{"formula": "FePtPdNi", "sg": "Pmmm, orthorhombic", "case": "at 16 GPa", "xc": "LDA (VWN)", "mean density of states in a window of roughly ±0.2 eV centred on EF [states/eV per atom]": 0.943, "average vF [10⁵ m/s]": 2.861, "spin polarization around the Fermi energy [%]": -57.33, "largest atomic spin magnetic moment [μB]": 3.028}
{"formula": "Pt3Se4Te2", "sg": "P-3m1", "case": "P-3m1 order with 33% unlike pairs", "xc": "PBE", "remark": "doubtful", "mean density of states in a window of roughly ±0.2 eV centred on EF [states/eV per atom]": 0.337}
{"formula": "Ti₄NbN₅", "sg": "C2/m, monoclinic", "case": "+2% uniaxial strain along [100]", "xc": "WC", "mean density of states in a window of roughly ±0.2 eV centred on EF [states/eV per atom]": 0.433}
{"formula": "Sn₂Al", "sg": "I4/mmm, tetragonal", "case": "-1.5% uniaxial strain along [110]", "xc": "r²SCAN+rVV10", "mean density of states in a window of roughly ±0.2 eV centred on EF [states/eV per atom]": 0.526}
{"formula": "Ca₂RuNbO₆", "sg": "P4/mmm, tetragonal", "xc": "PBE", "mean density of states in a window of roughly ±0.2 eV centred on EF [states/eV per atom]": 0.243, "spin polarization around the Fermi energy [%]": -48.52, "largest atomic spin magnetic moment [μB]": 0.866}
{"formula": "NaCuSc₂Te₄", "sg": "P4/mmm, tetragonal", "xc": "r2SCAN", "mean density of states in a window of roughly ±0.2 eV centred on EF [states/eV per atom]": 0.245}
{"formula": "Hf₃Zr₄Pb", "sg": "Pmm2, orthorhombic", "xc": "PBE", "mean density of states in a window of roughly ±0.2 eV centred on EF [states/eV per atom]": 0.969}
{"formula": "ZrTi2Nb2N5", "sg": "R3m", "case": "+4.5% shear strain between [0001] and [1-100]", "xc": "PBE", "mean density of states in a window of roughly ±0.2 eV centred on EF [states/eV per atom]": 0.406, "energy relative to the unstrained structure [meV per atom]": 13.48, "shearing stress [GPa]": 9.113}